PtCo3Al in Imm2, #44; EAM (force field) (remark: doubtful: it relaxed to a cell whose proportions differ from the given one's by over 8%); isotropic shear modulus μ (Hill approximation): 47.73 GPa; polycrystalline Young's modulus (Hill): 130.5 GPa; Hill-averaged Poisson ratio: 0.367; polycrystalline longitudinal sound velocity: 4.669 km s⁻¹; aggregate shear-wave velocity V_S: 2.139 km s⁻¹; θ_D from the mean sound velocity: 307.6 K
RuCo4Ga3 in P4/mmm, #123; PET-OMat-S (machine-learned potential); isotropic shear modulus μ (Hill approximation): 75.38 GPa; polycrystalline Young's modulus (Hill): 198.6 GPa; single-crystal elastic constant C11: 272.0 GPa; single-crystal elastic constant C12: 95.84 GPa; single-crystal elastic constant C13: 170.4 GPa; single-crystal elastic constant C33: 214.7 GPa
Cd2Zn2SeTe3 in P-4m2; MACE-MPA-0 (machine-learned potential); isotropic shear modulus μ (Hill approximation): 16.07 GPa; polycrystalline Young's modulus (Hill): 42.77 GPa; single-crystal elastic constant C11: 68.13 GPa; single-crystal elastic constant C12: 20.69 GPa; single-crystal elastic constant C13: 36.20 GPa; single-crystal elastic constant C33: 57.57 GPa
BaTa4S6 in P4/mmm, #123; SevenNet-0 (machine-learned potential); isotropic shear modulus μ (Hill approximation): 39.58 GPa; polycrystalline Young's modulus (Hill): 104.7 GPa; single-crystal elastic constant C11: 215.1 GPa; single-crystal elastic constant C12: 53.67 GPa; single-crystal elastic constant C13: 65.52 GPa; single-crystal elastic constant C33: 116.9 GPa
Pd3Pt3Ge8 in Pm, #6, ordered, space group Pm, 75% unlike pairs; PET-OMat-S (machine-learned potential); isotropic shear modulus μ (Hill approximation): 27.88 GPa; polycrystalline Young's modulus (Hill): 77.27 GPa; E − E(P2/m order, 100% unlike pairs): -5.201 meV per atom; Hill-averaged Poisson ratio: 0.386; polycrystalline longitudinal sound velocity: 3.929 km s⁻¹; aggregate shear-wave velocity V_S: 1.696 km s⁻¹
Nb3ZnIn2 in P4/mmm, #123, lattice parameters set to Zr3ZnIn2 values; SG4; isotropic shear modulus μ (Hill approximation): 42.96 GPa; polycrystalline Young's modulus (Hill): 109.3 GPa; single-crystal elastic constant C11: 151.4 GPa; single-crystal elastic constant C12: 30.11 GPa; single-crystal elastic constant C13: 55.17 GPa; single-crystal elastic constant C33: 137.0 GPa
Ba2Ga7Sn in P-4m2, #115; PET-OMat-S (machine-learned potential); isotropic shear modulus μ (Hill approximation): 20.26 GPa; polycrystalline Young's modulus (Hill): 52.37 GPa; single-crystal elastic constant C11: 57.55 GPa; single-crystal elastic constant C12: 37.64 GPa; single-crystal elastic constant C13: 31.50 GPa; single-crystal elastic constant C33: 62.43 GPa
ZrMn6GaSn5 in P-6m2, #187; SevenNet-l3i5 (machine-learned potential); isotropic shear modulus μ (Hill approximation): 52.92 GPa; polycrystalline Young's modulus (Hill): 136.4 GPa; single-crystal elastic constant C11: 188.6 GPa; single-crystal elastic constant C12: 76.47 GPa; single-crystal elastic constant C13: 54.23 GPa; single-crystal elastic constant C33: 219.2 GPa